Simulation summary

[ωB97M-V/SMD//B3LYP-D4] aqueous peracetic acid–HF oxidation of the Ge–H bond of GeH(SiH3)2–H as a molecular model of SiGe, 3 further explicit waters, etchant at 1 mol/L, its parts already together, one-step oxidation (remark: this method missed its lab check; B3LYP-D4 and ωB97M-V disagree, so the saddle may be misplaced; probably too high, as this functional overestimates saddles with a long O-O bond; ωB97M-V's barriers for Ge and SiGe are far above those from measured etch rates): gas-phase electronic contribution to the activation free energy at 25 °C = 95.8 kJ mol⁻¹, implicit solvation contribution to the free energy barrier at 25 °C = -7.9 kJ mol⁻¹, ΔZPE‡ at 25 °C = -7.4 kJ mol⁻¹, thermal enthalpy term in the activation free energy at 25 °C = 4.1 kJ mol⁻¹, entropic barrier −TΔS‡ at 25 °C = 42.7 kJ mol⁻¹
[HSE06 ΔSCF on r2SCAN+rVV10 geometries] bare (111) face of Cu2O, Cl atom (in Cl2HSi; bonded to Si, and to Cu of the surface) of reacted SiHCl3 (split into Cl2HSi (on Cu and O) and Cl (on Cu)), coverage 0.81 per nm² (remark: not checked against measurements; another termination may be more stable; the surface is metastable, as it has a lower form; includes a rearrangement of the slab; other products may be lower): EB(Cl 2p3/2) − EB(Cl 2p3/2, Cl bonded to Si in SiHCl3 gas) = -0.84 eV
[ωB97X-D3(BJ)] gas-phase protolysis Pt(CH3)3Cp + HBr → Pt(CH3)3Br + CpH: entropy of the singlet transition state relative to the separated reactants at 298 K and 1 bar = -153.5 J/(mol K), zero-point energy of the singlet transition state relative to the separated reactants = 2.7 kJ mol⁻¹
[r2SCAN] non-crystalline In-Ga oxide of metal composition In:Ga = 2:1, O atom (bonded to 2 In and 1 Ga; 3.87 Å from the defect) at interstitial H (charge +1; as a hydroxyl; nearest metals Ga at 2.4 Å, In at 2.6 Å, Ga at 2.7 Å, In at 2.7 Å and Ga at 2.8 Å) (remark: not checked against measurements; a learned potential made the glass; without the cell's charged background, about 0.2 eV higher per unit of positive charge; with the core hole its sign may differ): initial-state contribution to the O 1s binding energy shift from the average over O atoms in the defect-free film = 0.12 eV, initial-state O 1s core-level binding energy shift relative to the same atom in the defect-free structure = 0.10 eV
[r2SCAN with half a core hole] amorphous In-Ga-Zn oxide (In:Ga:Zn = 2:1:3), O atom (of a hydroxyl; neighbours In at 2.16 Å (which has 6 O), In at 2.20 Å (6 O), In at 2.36 Å (6 O); H at 0.975 Å; 0.98 Å from the defect) at interstitial H (charge +1; as a hydroxyl; nearest metals In at 2.5 Å, Zn at 2.6 Å, In at 2.6 Å, Zn at 2.7 Å and Zn at 2.8 Å), 1 eV broadening, energy scale calibrated to ZnO's measured peak (remark: such values missed their lab check; a learned potential made the glass): O K-edge absorption onset at a cross section of 0.25 Mb = 533.49 eV, O K-edge XAS centroid (528–548 eV) = 539.86 eV, 1st peak energy in O K-XANES (of 3 peaks) = 535.6 eV, energy position of oxygen K-edge XANES peak 2 of 3 = 537.6 eV, O K-edge XANES peak position (peak 3 of 3) = 540.2 eV
[PBEsol on r2SCAN geometries] niobium nitride (P-6m2, hexagonal), calcium incorporated on the niobium sublattice (remark: not checked against measurements; a structure wasn't relaxed in its final electronic state): heat of solution of calcium (references: bulk Ca and bulk Nb) = 2.49 eV
[r2SCAN on HSE06 geometries] corundum (aluminum oxide), mercury incorporated on the aluminum sublattice, charge 0, spin 1/2, about C1 symmetry, nucleus: Hg with 6 O at 2.05 to 2.31 Å, part of the defect, 2.2 Å from the atom with the most spin: atomic spin population (Voronoi partitioning) = 0.232 electrons
[r2SCAN] Ir (Fm-3m), cleavage through a sheet of Os on Ir sites in the (111) plane, 3.91 Os per nm² or 1 per 4 primitive cells of the plane, neutral cell, cut between atomic planes 2.22 Å apart (remark: not checked against measurements): change in rigid work of separation per Os atom relative to the pure crystal = 0.36 eV, peak tensile stress in unrelaxed cleavage = 44.4 GPa, relative change in cohesive strength (peak traction) vs. the pure crystal = 4.5 %
[ωB97X-D3(BJ)] product-side complex in the gas-phase protolytic ligand exchange InF3 + HBr → InBrF2 + HF, singlet: relative entropy at 298 K and 1 bar (vs. separated reactants) = -120.8 J/(mol K), length of the additional F-H bond between the two reactants = 1.54 Å, MBO of the extra F–H bond between the two reactants = 0.16, net charge of the first reactant fragment from Hirshfeld population analysis = -0.03 e
[harmonic transition-state theory on RPBE//rev-vdW-DF2] Co(CO)4* → Co(CO)3* + CO* on Si-terminated CoSi2(111) with 5.4 CH3 nm⁻² preadsorbed, 1.12 nm² cell (remark: the surface itself rearranges; only an estimate, as no saddle converged; may be too fast, as any rise to the separated fragments isn't counted): 200 °C forward rate constant, log10(k/s⁻¹) = 9.1, 300 °C forward rate constant, log10(k/s⁻¹) = 9.8, 400 °C forward rate constant, log10(k/s⁻¹) = 10.3
[r2SCAN with half a core hole] a-InGaZnO4 model prepared by cooling at 3 K/ps, O atom (neighbours Ga at 1.81 Å (which has 4 O), Ga at 1.94 Å (5 O), In at 2.29 Å (6 O), In at 2.29 Å (6 O)), defect-free, quenched sample 8, 1 eV broadening, energy scale calibrated to ZnO's measured peak (remark: not checked against measurements; a learned potential made the glass): absolute height of the 1st of 2 peaks in the oxygen K-edge absorption spectrum = 0.80 Mb, oxygen K-edge photoabsorption cross section at peak 2 of 2 = 1.12 Mb
[r2SCAN] platinum dialuminide (Fm-3m, cubic), fluorite-type structure, in tension along [221], other stresses relaxed (remark: past the first instability in r2SCAN): minimum acoustic wave modulus ρv_min² (12.5% strain in tension) = -0.2 GPa, minimum acoustic wave modulus ρv_min² (15% strain in tension) = -3.8 GPa, minimum acoustic wave modulus ρv_min² (17.5% strain in tension) = -9.8 GPa, minimum acoustic wave modulus ρv_min² (25% strain in tension) = 1.5 GPa
[ωB97M-V/SMD//B3LYP-D4] second TS in the aqueous Ga-Sb bond-breaking reaction between H3PO4 and the GaCl2(H2O)-SbH2 cluster model of GaSb, 3 further explicit waters, etchant at 1 mol/L, a path on which the metal first binds the new group; at this point: 2 H transfers: WBI of the Ga–Sb bond to the leaving group = 0.88, IAO partial charge of the central Ga = 0.72 e, net atomic charge of the leaving Sb from IAO population analysis = 0.53 e
[r2SCAN on HSE06 geometries] monoclinic zirconium dioxide, strontium incorporated on the zirconium sublattice next to a missing oxygen atom, charge +1, spin 1/2, on the O site with 3 Zr at a mean 2.09 Å, about C1 symmetry, nucleus: Zr with 7 O at 2.03 to 2.26 Å, 2.17 Å from the atom with the most spin (remark: this charge is never the stable one; the isotropic part lacks core polarization; in a test radical the isotropic part was over 25% off the all-electron value): b(⁹¹Zr) (axial hf coupling, A∥ = a + 2b) = -2.70 MHz
[LAK on r2SCAN geometries] amorphous oxide with a metal composition of In:Ga:Zn = 3:2:1, O atom (bonded to 2 In, 1 Ga and 1 Zn; 2.75 Å from the defect) at an O vacancy holding one H (charge -1; as H on metal; the missing O was bonded to 2 In, 1 Ga and 1 Zn; nearest metals Ga at 1.6 Å, In at 2.1 Å, In at 2.2 Å, Zn at 2.9 Å and Zn at 3.0 Å) (remark: such values missed their lab check; a learned potential made the glass; it may ionize in a larger cell; metals trap two of the electrons, and in HSE06 such forms are almost never as stable as charge +1): ¹⁷O C_Q = -3.60 MHz
[r2SCAN] amorphous oxide with a metal composition of In:Ga:Zn = 1:4:1, O atom (bonded to 3 Ga; 3.69 Å from the defect) at an O vacancy holding two H (charge +2; as one H on metal and a hydroxyl; the missing O was bonded to 3 Ga and 1 Zn; nearest metals Ga at 1.8 Å, Ga at 2.0 Å, Ga at 2.4 Å, Zn at 2.7 Å and Ga at 3.5 Å) (remark: not checked against measurements; a learned potential made the glass; without the cell's charged background, about 0.2 eV higher per unit of positive charge; with the core hole its sign may differ): initial-state contribution to the O 1s binding energy shift from the average over O atoms in the defect-free film = -0.18 eV, initial-state O 1s core-level binding energy shift relative to the same atom in the defect-free structure = 0.12 eV
[optB88-vdW//rev-vdW-DF2] the reaction HCOOH* → CHOH* + O* on Mo(110) precovered with 6.2 O per nm², 1.12 nm² cell (remark: the same calculation in rev-vdW-DF2 missed its lab check on clean surfaces' barriers; the barrier may be too high, as the path starts above the reactants' lowest state): barrier height from the adsorbed reactant to the transition state = 0.43 eV
[r2SCAN+rVV10//rev-vdW-DF2] dissociation of adsorbed CH3OH into CH3O* and H* on Ru(10-15) carrying 0.6 p-cymene per nm², 1.69 nm² cell, cymene: p-cymene (remark: the same calculation in rev-vdW-DF2 missed its lab check on clean surfaces' barriers; the search may have missed a lower arrangement of the layer; any barrier to entering the layer is left out): apparent activation barrier, referenced to the gas-phase reactant = -0.48 eV
[HSE06] gallium antimonide, beryllium incorporated on the gallium sublattice next to a missing antimony atom, in its lowest form at each charge (remark: not checked against measurements): ΔEf (q = 0) at a hydrostatic volume change ΔV/V0 = -1.5% = -136 meV, ΔEf (q = 0) at a hydrostatic volume change ΔV/V0 = +1.5% = 116 meV, E_f(ε) − E_f(0) for charge state q = 0, biaxial strain ε = -2% in the (001) plane, most favorable orientation = -391 meV, E_f(ε) − E_f(0) for charge state q = 0, biaxial strain ε = +2% in the (001) plane, most favorable orientation = 84 meV, ΔE_form (-1% strain, uniaxial stress ∥ [110], q = 0, most stable orientation) = -155 meV, ΔE_form (+1% strain, uniaxial stress ∥ [110], q = 0, most stable orientation) = 4 meV
[r2SCAN-D4//ωB97X-D3(BJ)] the gas-phase reaction Ru(dmbd)(CO)2 + SiH3NHSiH3 → RuH(N(SiH3)2)(dmbd)(CO)2, second reactant: a molecular model of an imide bridge; surface modeled: silicon nitride; dmbd: 2,3-dimethylbutadiene (remark: not checked against measurements; the new group bends back onto the metal, which a surface may not allow; an atom bridges the metal and another atom in the product): ΔrH(298 K) = -22.3 kJ mol⁻¹
[r2SCAN] amorphous oxide with a metal composition of In:Ga:Zn = 1:1:2, O atom (bonded to 1 Ga and 2 Zn; 2.81 Å from the defect) at interstitial H (charge -1; as H on metal; nearest metals Zn at 1.6 Å, Ga at 1.8 Å, Zn at 2.9 Å, Ga at 3.0 Å and Ga at 3.3 Å) (remark: such values missed their lab check; a learned potential made the glass; usually not the lowest form at this charge; includes a lasting rearrangement of the glass): ¹⁷O C_Q = 4.25 MHz, quadrupolar asymmetry parameter ηQ = 0.53
[rev-vdW-DF2//r2SCAN+rVV10] fluorinated hexagonal La2O3(0001) model with F, restructured, after 1.7 O per nm² were each replaced by 2 F, removal of one surface atom as LaF3(g), 1.20 nm² cell (remark: not checked against measurements; an upper bound): E_removal (easiest site found, any ligands from the surface) = 4.76 eV
[LDA] bilayer of GaSe-type In2SeTe (Se-In-In-Te from the bottom) midway between AbbA BaaB and AbbA CbbC stacking, sites lettered from the bottom, anions in capitals (remark: not checked against measurements): energy difference from the AbbA BaaB stacking = 18.79 meV per unit cell, van der Waals gap (distance between facing atomic planes) = 3.137 Å, Δφ (electrostatic potential in vacuum, above minus below) = 462.8 mV
[r2SCAN] zirconium disilicide (Cmcm, orthorhombic), interstitial chlorine, another low site, Cl takes a site of Si and pushes that atom out, Cl next to 2 Zr and 7 Si, host Si displaced off the lattice sites, 0.58 Å from the nearest ideal Si site (remark: not checked against measurements): ΔE without ZPE vs. the lowest-energy r2SCAN site (Cl next to 2 Zr and 7 Si, host Si off-lattice) = 0.03 eV
[r2SCAN+rVV10] monoclinic P21/c ZrO2 doped with 6.25% Sn on the cation sites, clamped to the polar phase's (001) plane at +2% biaxial strain, in its own lowest orientation, one quasi-random Zr30Sn2O64 cell: density (ρ) = 5.882 g/cm³, effective polar phonon wavenumber = 345 cm-1
[G0W0@ωB97X-D3(BJ)//ωB97X-D3(BJ)] gaseous Cr(CO)3, name: tricarbonylchromium (remark: not checked against measurements; a ground state's spin is unsure): binding energy of the occupied level numbered 7 from the HOMO, degenerate sets counted once = 14.6 eV, binding energy of the occupied level numbered 8 from the HOMO, degenerate sets counted once = 15.3 eV, binding energy of the occupied level numbered 9 from the HOMO, degenerate sets counted once = 15.5 eV, binding energy of the occupied level numbered 10 from the HOMO, degenerate sets counted once = 15.9 eV, binding energy of the occupied level numbered 11 from the HOMO, degenerate sets counted once = 16.1 eV, binding energy of the occupied level numbered 12 from the HOMO, degenerate sets counted once = 18.5 eV
[HSE06 ΔSCF on r2SCAN+rVV10 geometries] β-Si3N4 (0001) surface without adsorbates, C atom (bonded to 3 H and Pt; C-Pt 2.03 Å; one of 2 alike) of intact adsorbed Pt(MeCp)Me3, coverage 0.67 per nm² (remark: its lab check passed, but had no case like this; the surface is metastable, as it has a lower form; partly dissociated, with a bond stretched by over 18%; at best metastable, as a reacted form is lower): EB(C 1s) (adsorbate-free surface E_vac = 0, calibrated to one experimental line) = 289.36 eV
[optB88-vdW//rev-vdW-DF2] Si2H6 adsorbed on Si-terminated HfSi(210) (axes b < c < a) (remark: the same calculation in rev-vdW-DF2 missed its lab check on binding energies; an adsorbate has partly split): adsorption Gibbs free energy ΔG_ads(T, p) at T = 200 °C and p = 10 Pa, harmonic approximation = -0.57 eV, adsorption Gibbs free energy ΔG_ads(T, p) at T = 300 °C and p = 10 Pa, harmonic approximation = -0.30 eV, adsorption Gibbs free energy ΔG_ads(T, p) at T = 400 °C and p = 10 Pa, harmonic approximation = -0.03 eV
[rev-vdW-DF2] subsurface oxygen occupying an interstitial position in Si-terminated TaSi2(10-12), the most weakly bound atom of an adsorbed layer of 9.8 O atoms/nm² (10 per cell), with the others left on the surface, most stable site 2.15 to 4.3 Å deep (remark: this method missed its lab check on pure metals; reference state: metastable, as a structure with one of the layer's atoms under the surface lies lower): energy referenced to oxygen adsorbed on the surface = 2.88 eV
[r2SCAN] ordered Mg0.25Zn0.75Se (P-43m, cubic), germanium incorporated on the magnesium sublattice, an ordered alloy: unpaired-electron count n_unp at a net charge of +2 = 0.0, unpaired-electron count n_unp at a net charge of +1 = 1, unpaired-electron count n_unp at a net charge of 0 = 0.0, Ge local moment for q = +1 (PAW sphere) = 0.17 μB
[r2SCAN] P substituting for Mo at the (103)[010] symmetric tilt grain boundary in C11b MoSi2, substituting on the most compressed Mo site, one solute atom per 0.99 nm² (remark: not checked against measurements): segregation energy relative to a substitutional site in bulk MoSi2 (negative = favorable segregation) = -0.78 eV
[PBEsol on r2SCAN geometries] AlSc (Pm-3m, cubic), vacancy-mediated titanium diffusion, on Al's site, paired with a vacancy of Al (remark: not checked against measurements): solute–vacancy binding energy (positive = attractive) = -0.08 eV